Compound, Space group, System, Theory, Result
V2AlB6, #191, -, r²SCAN, highest Γ-point phonon frequency without LO–TO splitting 964 cm^-1; min. optical phonon freq. 279 cm^-1; RMS phonon frequency 594 cm^-1
CdSnF6, R-3, -, r²SCAN, incompressibility 18 GPa
HgCd4S5, #160, -, "AMSET without the carriers' screening of phonons (r2SCAN's bands fitted to HSE06's, with spin-orbit coupling)", "μ_h (AMSET, 600 K) 5 cm2/V·s; maximum p-type power factor at 600 K from AMSET 4.7 μW/(cm K²); AMSET-predicted Seebeck coefficient α at n_h = 10¹⁹ cm⁻³ and T = 600 K 437 μV K⁻¹; figure of merit zT at 600 K and optimal hole doping, using an assumed value of κ_l 0.23; AMSET hole mobility along the second-best axis at 600 K 7 cm2/V·s; 1/τ_POP (holes, pure crystal, 600 K) 292.8 per ps"
Gd3CuO6, #2, temperature: 300, Boltzmann equation in r2SCAN+U, "mode-averaged phonon linewidth normalized by frequency at room temperature in r2SCAN with a Hubbard U correction 2.5 %; relative contribution of phonon coherences to the lattice thermal conductivity at room temperature (BTE, r2SCAN+U) 13.00 %"